Calculated properties

HSE06 predicts that Zn-site In (next to 5 Ir, 1 Sr and 4 Zn) in SrIr5Zn7 (space group C2, no. 5) (on 1 of 14 sublattice sites) has a density of states within about 0.4 eV of the Fermi energy of 0.371 states/eV per atom.
HISS predicts that a neutral B interstitial in SrMg8Ir4 (space group I4/mmm) (52-atom cell) (remark: doubtful: the cells may differ in a second way, such as a distortion that only some of them made, so their differences needn't come from the stated change) has a density of states within about 0.4 eV of the Fermi energy of 0.353 states/eV per atom.
r2SCAN+rVV10 gives ordered LaPt2Ga1.5Al0.5 (space group P-4m2, no. 115) a density of states within about 0.4 eV of the Fermi energy of 0.625 states/eV per atom.
r²SCAN gives Cu-site Li in RuCu3Al8 (space group Pm-3m, no. 221) (on 1 of 6 sublattice sites) a density of states within about 0.4 eV of the Fermi energy of 0.392 states/eV per atom.
BLYP predicts that Sc3Cu2Al (space group P4/mmm, no. 123) has a density of states within about 0.4 eV of the Fermi energy of 0.773 states/eV per atom.
PBEsol predicts that a neutral vacancy on the Ir sublattice in Nb7Ir6 (space group R-3m, no. 166) (calculated in a cell of 52 atoms) has a density of states within about 0.4 eV of the Fermi energy of 0.860 states/eV per atom.
HSE06 predicts that Hf4SiN3 (space group P63/mmc, no. 194) has a density of states within about 0.4 eV of the Fermi energy of 0.306 states/eV per atom.
AM05 gives TaMoNiAl (space group F-43m, no. 216) (remark: doubtful: the average over energy may be far from the value at the Fermi level itself, and can even change the other way) a density of states within about 0.4 eV of the Fermi energy of 0.717 states/eV per atom.
PBEsol gives La3Ni2N3Sb2 (space group I4/mmm, no. 139) a density of states within about 0.4 eV of the Fermi energy of 0.284 states/eV per atom.
PBEsol predicts that a neutral H interstitial defect in SrMg3Ag2 (space group P6/mmm, no. 191) (calculated in a cell of 36 atoms) has a density of states within about 0.4 eV of the Fermi energy of 0.486 states/eV per atom.
BEEF-vdW predicts that V substituting for Hf in Hf3ZrC2 (space group R-3m) (1 in 12) has a density of states within about 0.4 eV of the Fermi energy of 0.570 states/eV per atom.
HSE06 gives SrAg6Sn2 (space group P4/mmm) a density of states within about 0.4 eV of the Fermi energy of 0.252 states/eV per atom.
HSE03 gives neutral antisite Mn on the Mg sublattice (next to 12 Mg) in Mg14YMn (space group P-6m2, no. 187) (calculated in a cell of 32 atoms) a density of states within about 0.4 eV of the Fermi energy of 0.449 states/eV per atom, a spin polarization around the Fermi energy of -8.41 %, a net magnetic moment of the simulation cell (spin only) of 13.9 μ_B and a maximum local spin moment of 4.649 μ_B.
r²SCAN gives Fe4MnSi7 (space group I4/mmm, no. 139) (intermediate defect pair) a density of states within about 0.4 eV of the Fermi energy of 0.320 states/eV per atom, a spin polarization around the Fermi energy of 27.44 %, a net magnetic moment of the simulation cell (spin only) of 8.295 μ_B, a maximum local spin moment of 3.526 μ_B and an energy change ΔE on forming the pair from isolated defects of 0.610 eV.
PBEsol predicts that TaWMo14 (space group P4/mmm) has a density of states within about 0.4 eV of the Fermi energy of 0.594 states/eV per atom.
HSE06 predicts that LaY5Bi6 (space group C2/m, no. 12) has a density of states within about 0.4 eV of the Fermi energy of 0.105 states/eV per atom.
HSE06+D3(BJ) predicts that As substituting for Se (site 3 of 3) in TaW3S5Se3 (space group P1) (1 in 6) has a density of states within about 0.4 eV of the Fermi energy of 0.258 states/eV per atom.
PBEsol predicts that a neutral vacancy on the C sublattice (site 2 of 6) in Ta3MoSi2C6 (space group P3m1, no. 156) (calculated in a cell of 48 atoms) has a density of states within about 0.4 eV of the Fermi energy of 0.419 states/eV per atom.
r²SCAN gives WCoNi (space group C2, no. 5) a density of states within about 0.4 eV of the Fermi energy of 0.876 states/eV per atom.
r2SCAN+rVV10 predicts that Hf-site Ta (next to 6 Te) in Hf2ZrSeTe5 (space group P3m1, no. 156) (on 1 of 8 sublattice sites) has a density of states within about 0.4 eV of the Fermi energy of 0.254 states/eV per atom.
r²SCAN gives Pd3AuZn4 (space group P4/mmm, no. 123) a density of states within about 0.4 eV of the Fermi energy of 0.278 states/eV per atom.
r²SCAN gives Pt-site Ag in LaPt4Au8 (space group I4/mmm, no. 139) (6.25% Ag doping) a density of states within about 0.4 eV of the Fermi energy of 0.371 states/eV per atom.
HSE06 gives Ti-site W in D022 TiAl3 (on 1 of 9 sublattice sites) a density of states within about 0.4 eV of the Fermi energy of 0.300 states/eV per atom.
HSE06 predicts that a neutral La vacancy in CaMg5La2 (space group C2/m) (32-atom cell) has a density of states within about 0.4 eV of the Fermi energy of 0.668 states/eV per atom.